Computed values

| Crystal | Case | Theory | Remark | Result |
|---|---|---|---|---|
| an extra Au atom in amorphous Ti38B25N37 | relaxed from the largest voids, mean over sites | r2SCAN | a learned potential made the glass | Bader charge of Au (at rest) -0.54 e; Bader volume of Au (at rest) 20.3 Å³; magnetic moment of Au (at rest) 0 μB; distance from Au to its nearest atom (at rest) 2.21 Å |
| gold interstitial in amorphous Ta40W35Si25 | largest interstitial voids as initial sites, relaxed, arithmetic mean over sites | r2SCAN | a learned potential made the glass | Bader charge of Au (at the easiest hop's saddle) -1.49 e; Bader volume of Au (at the easiest hop's saddle) 20.7 Å³; magnetic moment of Au (at the easiest hop's saddle) 0 μB; distance from Au to its nearest atom (at the easiest hop's saddle) 2.36 Å |
| substitutional gold on an tungsten site in a-W64B20N16 | mean value over the sites sampled | r2SCAN | a learned potential made the glass | Bader charge of Au -0.66 e; Bader volume of Au 17.3 Å³; magnetic moment of Au 0 μB; distance from Au to its nearest atom 2.32 Å |